r²SCAN ΔSCF on r²SCAN+rVV10 geometries gives a surface Al atom (bonded to 3 N, and to Br of the adsorbate; 1.8 Å below the adsorbate-free surface's top heavy atom) beside intact adsorbed HBr on AlN(0001) with a 3:4 ratio of adsorbed F to top-layer Al (1.00 nm⁻² coverage) (remark: its lab check passed, but had no case like this; the slab has an unscreened polarization field; the slab's own field lowers the top's lines by roughly 0.55 eV against the substrate's; its calibration, in a metal, may not carry over; at best metastable, as a reacted form is lower; a bond of the surface opens) a BE(Al 2p3/2) relative to E_vac of the surface prior to adsorption (single-line experimental calibration) of 80.33 eV. RPBE ΔSCF on r²SCAN+rVV10 geometries predicts that a surface Al atom (bonded to 6 Al, and to C of the adsorbate; 0.5 Å above the adsorbate-free surface's top heavy atom) beside the adsorbed product of the step Pt(MeCp)Me3 → Pt(MeCp)Me2* + Me* on bare Al(111) (coverage 0.91 per nm²) (remark: its lab check passed, but had no case like this; the product may have lower forms) has a binding energy of the Al 2p3/2 photoemission line (zero at the Fermi level, calibrated using one measured line) of 72.59 eV and an Al 2p3/2 core-level shift with respect to the substrate line of -0.06 eV.